{"compound": "first intermediate in the aqueous cleavage of the Ti-O bond of Ti(OH)F₂-OTi(OH)₃ (a cluster model of TiO₂) by H₂O₂ (keeping its O-O bond)", "system": "3 further explicit waters, etchant at 1 mol/L, a path on which the metal first binds the new group; at this point: with the bond whole and a new group other than water on the metal", "method": "ωB97M-V/SMD//B3LYP-D4", "Ti(central)–O(leaving) Wiberg index": 1.31, "central Ti atomic charge (IAO) [e]": 1.53, "IAO charge on the leaving O [e]": -0.70}